Computed values

According to r2SCAN meta-GGA, MgRuGa$_{2}$ (Fm$\bar{3}$m) has a mass density of 7.43 g/cc, a ΔE vs. competing phases of 220 meV per atom, an atomisation energy per atom of 3.57 eV/atom and a total density of states (TDOS) at E$_{F}$ of 0.55 per eV per atom. According to r2SCAN meta-GGA, Sc7GaN7 (Cmcm) has an E$_{f}$ of -1.98 eV/atom. At the the study of doping limits (r2SCAN+rVV10, against HSE06's band edges) level, ScInSe$_{2}$ (R$\bar{3}$m) shows a p-type Fermi level limit above E$_{v}$ of -1.07 eV and an E$_{CBM}$ − E$_{pin}$ for n-type doping of 0.82 eV. According to r2SCAN meta-GGA, W (Pm-3n) has an E$_{f}$ of 0.11 eV/atom. According to r2SCAN+U ΔSCF, NaLa(CN$_{2}$)$_{2}$ (I422) has a Ce³⁺ Stokes shift of 0.16 eV. According to r2SCAN meta-GGA, the (0001) surface of Cu$_{3}$Be$_{5}$Fe$_{2}$O$_{5}$ (P3m1) (remark: perhaps lowered by a distortion) has a surface energy per unit area of 1.66 J m⁻². According to r2SCAN meta-GGA, Y3TaN4 (C2/c) has a net magnetic moment μ of 0.00 μB per atom. According to r2SCAN meta-GGA, MgSc$_{2}$Se$_{4}$ (magnesium scandium selenide) (Imma) has a mass density of 4.40 g/cc, a ΔE vs. competing phases of 36 meV per atom and an atomisation energy per atom of 4.64 eV/atom. According to r2SCAN meta-GGA, NaTi$_{3}$Ru$_{3}$AlTe (I$\bar{4}$m2) has a G of 53 GPa and a Young's modulus (Y) of 133 GPa. At the DD-RSH-CAM with spin-orbit coupling level, ZnInGaO$_{4}$ (indium gallium zinc oxide) (R3m) shows a computed DD-RSH-CAM direct–fundamental gap difference E$_{g}$,dir − E$_{g}$ of 0.00 eV. According to r2SCAN meta-GGA, Ba$_{25}$SnF$_{54}$ (P1) has a net magnetic moment μ of 0.00 μB per atom. According to r2SCAN meta-GGA, Sc2InSe (P63/mmc) has a volume of 22.5 A^3/atom. According to r2SCAN meta-GGA, the (001) surface of La3Cu4Si4 (Immm) has a vacuum work function of 2.37 eV. At the HSE06 hybrid DFT level, double perovskite Ca$_{2}$ScOsO$_{6}$ shows a computed VBM–CBM gap of 2.11 eV. According to r2SCAN meta-GGA, the (130) surface of Zr$_{8}$ZnAl$_{5}$ (Cmmm) has a surface energy per unit area of 1.95 J m⁻². According to r2SCAN+rVV10, K$_{4}$Na$_{4}$Tl$_{3}$InAl$_{4}$F$_{24}$ (P$\bar{4}$3m) has an E$_{f}$ of -3.25 eV/atom.